DFT results

bare NiSi(010), in the setting Pnma, whose b is the shortest axis, B atom (bonded to 4 H and B, and to 2 Ni of the surface) of intact adsorbed B2H6, coverage 0.89 per nm² / r2SCAN+rVV10 (remark: the thin slab distorts; the surface is metastable, as it has a lower form; at best metastable, as a reacted form is lower; a bond of the surface opens) / shortest bond length B-H: 1.29 Å / longest bond length B-H: 1.37 Å / bond length B-B: 1.78 Å / shortest bond length B-Ni (to the surface): 2.14 Å / longest bond length B-Ni (to the surface): 2.20 Å / height above the adsorbate-free surface's top heavy atom: 1.9 Å
clean NiAl(110) slab, B atom (in B2H5; bonded to 3 H and B, and to 2 Ni and Al of the surface) of reacted B2H6 (split into B2H5 (on Al and Ni) and H (on Ni)), coverage 1.08 per nm² / r2SCAN+rVV10 (remark: other products may be lower) / shortest bond length B-H: 1.23 Å / longest bond length B-H: 1.30 Å / bond length B-B: 1.79 Å / shortest bond length B-Ni (to the surface): 2.11 Å / longest bond length B-Ni (to the surface): 2.18 Å / bond length B-Al (to the surface): 2.29 Å
bare cubic TaN(100), distorted, B atom (in B2H6; bonded to 3 H, and to N and Ta of the surface) of reacted B2H6 (rearranged), coverage 0.65 per nm² / r2SCAN+rVV10 (remark: the thin slab distorts; the surface is metastable, as it has a lower form; other products may be lower) / shortest bond length B-H: 1.20 Å / longest bond length B-H: 1.33 Å / bond length B-N (to the surface): 1.50 Å / bond length B-Ta (to the surface): 2.58 Å / height above the adsorbate-free surface's top heavy atom: 1.6 Å
adsorbate-free Ir(111), B atom (bonded to 3 H, and to 3 Ir of the surface) of intact adsorbed BH3, coverage 0.98 per nm² / r2SCAN+rVV10 (remark: at best metastable, as a reacted form is lower) / shortest bond length B-H: 1.33 Å / longest bond length B-H: 1.34 Å / shortest bond length B-Ir (to the surface): 2.11 Å / longest bond length B-Ir (to the surface): 2.12 Å / height above the adsorbate-free surface's top heavy atom: 1.4 Å